ordered Mg₀.₄Zn₀.₆O (space group I4̄m2, #119), +1.5% strain along [001], no Poisson relaxation by DFT-PBEsol -> average nearest-neighbor distance 1.982 Å, shortest Zn–X distance (X in the first shell) 1.984 Å, d_max from Zn to its first coordination shell 1.989 Å
cubic BaTiO3 (space group Pm-3m), +1.5% shear strain between [001] and [110] by DFT-PBEsol -> average nearest-neighbor distance 2.154 Å, shortest O–X distance (X in the first shell) 1.992 Å, d_max from O to its first coordination shell 1.992 Å
VPtS2Se2 (space group Pm), on the lattice of SnPtS2Se2 by PBE+D3(BJ) -> average nearest-neighbor distance 2.442 Å, average distance from the V site to its 6 nearest neighbors 2.503 Å
Mg₁₄CdSb (space group P6̄m2, #187) by DFT-PBE (remark: doubtful: the k-mesh, or the interpolation on it, may be too coarse) -> average nearest-neighbor distance 3.150 Å, unit-cell parameter a 6.391 Å, length of lattice vector c 10.28 Å
ordered Ba₀.₅Ca₀.₅ZrO₃ (space group Amm2, #38), lattice parameters set to BaSrZr₂O₆ values by DFT (LDA) -> average nearest-neighbor distance 2.139 Å, average distance from the Ca site to its 11 nearest neighbors 2.859 Å
SrFe₂HfO₆ (space group R32, #155), lattice parameters set to SrAl₂HfO₆ values by DFT-PBEsol -> average nearest-neighbor distance 1.954 Å, average distance from the Fe site to its 6 nearest neighbors 1.911 Å
Pd₂AuAg (space group Fm3̄m, #225), lattice parameters set to Pd₂AuIn values by DFT (LDA) -> average nearest-neighbor distance 2.746 Å, average distance from the Ag site to its 8 nearest neighbors 2.746 Å
ordered Ge₁.₅Si₁.₅N₄ (space group R3, #146), [0001], [112̄0] shear strain component = +1.5% by DFT-PBEsol -> average nearest-neighbor distance 1.765 Å, shortest Si–X distance (X in the first shell) 1.731 Å, d_max from Si to its first coordination shell 1.788 Å
ordered Sn₀.₅Si₀.₅O₂ (space group P2₁, #4), [100], [010] shear strain component = +5.4% by DFT-PBEsol -> average nearest-neighbor distance 1.745 Å, shortest Sn–X distance (X in the first shell) 1.937 Å, d_max from Sn to its first coordination shell 2.184 Å
FeCo₂ (space group C2/m, #12), +1.5% strain along [001], no Poisson relaxation by DFT-PBEsol -> average nearest-neighbor distance 2.450 Å, shortest Co–X distance (X in the first shell) 2.430 Å, d_max from Co to its first coordination shell 2.570 Å
LiVO₂ (space group R3̄m, #166), -3% strain along [0001], no Poisson relaxation by DFT-PBEsol -> average nearest-neighbor distance 1.992 Å, shortest V–X distance (X in the first shell) 1.984 Å, d_max from V to its first coordination shell 1.984 Å
gallium antimonide by DFT-r2SCAN -> average nearest-neighbor distance 2.657 Å, unit-cell parameter a 6.137 Å, average distance from the Sb site to its 4 nearest neighbors 2.657 Å; vs expt.: a = 6.118 Å (zinc blende)
Ge₅SiP₆, two-dimensional crystal, +2.4% in-plane biaxial strain by DFT-PBEsol -> average nearest-neighbor distance 2.346 Å, thickness d from the bottommost to the topmost atom 4.776 Å, shortest P–X distance (X in the first shell) 2.265 Å, d_max from P to its first coordination shell 2.397 Å
Pd₃Ag₃Sn₂ (space group Pm, #6), lattice parameters set to Ni₃Ag₃Sn₂ values by DFT-PBEsol -> average nearest-neighbor distance 2.577 Å, mean first-shell distance at the Pd site 2.703 Å
HfWN₂ (space group P6̄m2, #187), ε_biax = +2.4% in the (0001) plane, all other strains zero by DFT-PBE -> average nearest-neighbor distance 2.227 Å, shortest W–X distance (X in the first shell) 2.184 Å, d_max from W to its first coordination shell 2.184 Å
TaRu₆N₇ (space group R3̄, #148), lattice parameters set to TaNb₆N₇ values by DFT-PBEsol -> average nearest-neighbor distance 1.958 Å, average distance from the Ru site to its 6 nearest neighbors 2.243 Å
Cs₂SnBr₃I₃ (space group Fmm2, #42), [001], [010] shear strain component = +3% by DFT-PBEsol -> average nearest-neighbor distance 2.995 Å, shortest I–X distance (X in the first shell) 2.847 Å, d_max from I to its first coordination shell 2.857 Å
CuIn4 (space group I4/mmm), +3% uniaxial strain along [001], other dimensions held by DFT-PBE -> average nearest-neighbor distance 3.054 Å, shortest In–X distance (X in the first shell) 2.888 Å, d_max from In to its first coordination shell 3.504 Å
ScAlO3 (space group C2/m), +1.6% biaxial strain in the (001) plane, other dimensions held by DFT-PBEsol -> average nearest-neighbor distance 1.842 Å, shortest Sc–X distance (X in the first shell) 2.045 Å, d_max from Sc to its first coordination shell 2.202 Å
WAsF (space group P-6m2), on the lattice of WPF by rev-vdW-DF2 -> average nearest-neighbor distance 2.491 Å, average distance from the As site to its 9 nearest neighbors 2.771 Å
Ti5Nb2NiSi8 (space group Pm), +2% biaxial strain in the (001) plane, other dimensions held by DFT-PBEsol -> average nearest-neighbor distance 2.459 Å, shortest Nb–X distance (X in the first shell) 2.547 Å, d_max from Nb to its first coordination shell 2.784 Å
Cd₂MgS₃ (space group P3m1, #156), ε_biax = +3.6% in the (0001) plane, all other strains zero by DFT-PBEsol -> average nearest-neighbor distance 2.536 Å, shortest Cd–X distance (X in the first shell) 2.565 Å, d_max from Cd to its first coordination shell 2.581 Å
matlockite (PbFCl), ε_biax = +3% in the (001) plane, all other strains zero by DFT-PBE -> average nearest-neighbor distance 2.801 Å, shortest F–X distance (X in the first shell) 2.600 Å, d_max from F to its first coordination shell 2.600 Å
CaAgAs (space group P63/mmc), on the lattice of SrAgAs by DFT (LDA) -> average nearest-neighbor distance 2.804 Å, average distance from the Ca site to its 12 nearest neighbors 3.279 Å